Calculations on Ag substituting for Sn in SnGe2O6 [C2] (1 in 4) with RPBE yield a net spin moment of the cell of 1 μB and a largest spin moment on one atom of 0.267 μB.
Calculations on the (1 0 0) rutile GeO₂ surface [P4₂/mnm] (13.3 Å slab) with rigid-ion Morse (force field) yield a surface energy of 2.10 J/m².
With r²SCAN+D3(BJ)-ATM, we obtain for tetragonal lanthanum telluride (LaTe) [I4/mmm] a density of states within about 0.4 eV of the Fermi level of 0.645 states/eV per atom.
Calculations on a neutral Hg vacancy (site 3 of 3) in Hg4SnGeSe8 [C2] (28-atom cell) with HSE06@PBE yield a calculated widest gap near the Fermi level of 1.117 eV and a calculated gap between filled and empty levels of 1.117 eV.
With r²SCAN+D3(BJ), we obtain for a two-dimensional structure of monoclinic niobium tungsten sulfide (NbW₃S₈) [Cm] (1 ML) a work function of 5.92 eV.
Calculations on the (0 1 0) orthorhombic Ag₂GeS₃ surface [Cmc2₁] (6.9 Å slab) with GGA-PBE yield an ionization potential of 5.76 eV.
With GGA-PBE, we obtain for the (11-20) surface of MgSnSTe [R3m] (6.1 Å film) (remark: doubtful: it includes the strain energy of another functional's geometry) a surface energy of 0.23 J/m².
With RPBE, we obtain for orthorhombic MoReS₂Te₂ [Imm2] a density of states within about 0.4 eV of the Fermi level of 0.383 states/eV per atom.
Calculations on thortveitite (Sc2Si2O7) [C2/m] with HSEsol yield a calculated band gap of 6.39 eV.
Calculations on the (1 1 0) zinc-blende GeSi surface (H-passivated thin film, t = 5.9 Å) with GGA-PBEsol yield an ionization potential of 4.67 eV.
With GGA-PBEsol, we obtain for Si3Ge3N8 [R-3m] a hole mass (harmonic mean over directions) of 0.643 m_e, a shear modulus (Hill average) of 209.1 GPa, a Young's modulus (Hill average) of 499.4 GPa, a highest zone-centre vibration of the computed cell of 878.6 cm⁻¹ and an energy of mixing from Ge3N4 and Si3N4 in the Fd-3m structure of 77.77 meV/atom.
Calculations on monoclinic hafnium titanium selenide (Hf₂TiSe₆) [C2/m] with PBE+D3(BJ) (remark: doubtful) yield a density of states within about 0.2 eV of the Fermi level of 0.160 states/eV per atom.
With r²SCAN+rVV10, we obtain for Mg6SnPbO2 [I4/mmm] a density of states within about 0.4 eV of the Fermi level of 0.101 states/eV per atom.
With GGA-PBE, we obtain for an Ag-on-Ba substitution (Ag_Ba) in monoclinic barium lanthanum tantalum oxide (Ba₂LaTaO₆) [C2/m] (1 of 8 replaced) a net spin moment of the cell of 1 μB and a largest spin moment on one atom of 0.318 μB.
With GGA-PBE, we obtain for trigonal intermetallic TiTa₂ [P-3m1] a density of states within about 0.2 eV of the Fermi level of 1.597 states/eV per atom.
Calculations on a thin (11-20)-oriented layer of gallium aluminum nitride (GaAlN₂) (~8 Å thick) with HSE06@PBE yield a calculated band gap of 3.42 eV.
Calculations on Sn substituting for Al (site 2 of 3) in GaAl3O6 [R3] (8.33% Sn) with LDA (remark: doubtful: the moment doesn't fit the electron count, so bands are partly filled on this k-mesh) yield a net spin moment of the cell of 0.855 μB and a largest spin moment on one atom of 0.228 μB.
Calculations on a two-dimensional structure of 1T-Te₂Ti (1 ML) with PBE+D3(BJ) yield a mean distance to the nearest neighbour of 2.757 Å, a height between the outermost atoms of 3.533 Å and a lattice constant a of 3.667 Å.
Calculations on a Sb-on-Pb substitution (Sb_Pb) (next to 5 S and 1 Te) in triclinic Pb₇S₅Te₂ [P-1] (1 of 14 replaced) with GGA-PBE (remark: doubtful: it includes the strain energy of another functional's geometry) yield a substitution energy of 1.32 eV.
Calculations on the (10-10) surface plane of trigonal copper indium gallium oxide (Cu₂InGaO₄) [P-3m1] (10.9 Å slab) with GGA-PBE (remark: doubtful: it includes the strain energy of another functional's geometry) yield a surface energy of 0.61 J/m².
With r²SCAN+D3(BJ), we obtain for a two-dimensional structure of orthorhombic AgNO₂ [Imm2] (2 ML) an electron affinity of 5.46 eV.
With GGA-PBE, we obtain for orthorhombic CHf₂N₂Ti [Imm2] a formation energy of -1.50 eV per atom.
With GGA-PBEsol, we obtain for CsK3Tl4O4 [P1] a longitudinal speed of sound in a polycrystal of 2.395 km/s, a transverse speed of sound in a polycrystal of 1.352 km/s and an elastic Debye temperature of 154.2 K.
With GGA-PBE, we obtain for rhombohedral KNaNbO₆Ta [R3m] (remark: doubtful) a hole mass (harmonic mean over directions) of 1.557 m_e.
With PET-MAD-S 1.6 (machine-learned potential), we obtain for hexagonal Ge₃N₆P₂Sn₃ [P-6] a shear modulus (Hill average) of 40.88 GPa, a Young's modulus (Hill average) of 106.3 GPa, an elastic constant C11 of 136.2 GPa, an elastic constant C12 of 66.31 GPa, an elastic constant C13 of 41.67 GPa and an elastic constant C33 of 237.6 GPa.
With r²SCAN, we obtain for a thin (001)-oriented layer of In (around 7 angstroms thick, outermost indium swapped out for iron) a calculated band gap of 0.00 eV.
With GGA-PBE, we obtain for the (0 0 1) Cu3Ti-type Cu₃Sn surface (9.6 Å slab) (remark: doubtful: it includes the strain energy of another functional's geometry) a surface energy of 0.72 J/m².
Calculations on a S-on-Br substitution (S_Br) in orthorhombic BrInO [Pmmn] (12.5% S-doped) with PBE+D3(BJ) yield a net spin moment of the cell of 1 μB and a largest spin moment on one atom of 0.450 μB.
Calculations on rhombohedral bismuth ruthenium iron oxide (Bi₂RuFeO₆) [R3] with GGA-PBE (remark: not the ground state) yield a density of states within about 0.4 eV of the Fermi level of 0.700 states/eV per atom, a spin polarisation near the Fermi level of 1.01 % and a largest spin moment on one atom of 3.453 μB.
With GGA-PBE, we obtain for the (10-10) surface plane of trigonal vanadium molybdenum nitride (VMoN₂) [P-3m1] (4.9 Å slab) a mean distance to the nearest neighbour of 2.030 Å, a distance between the film's outermost nuclei of 3.699 Å and a shortest distance between two atoms of 1.985 Å.
With PET-OMat-S (machine-learned potential), we obtain for the (10-10) hexagonal intermetallic CoAg surface [P6₃/mmc] (4.6 Å slab) (remark: doubtful) a surface energy of 0.87 J/m².
With AM05, we obtain for the (100) surface of PbSi4Ge5 [I-4m2] (6.1 Å film) (remark: doubtful: the cells may differ in a second way, such as a distortion that only some of them made, so their differences needn't come from the stated change) a work function of 4.22 eV.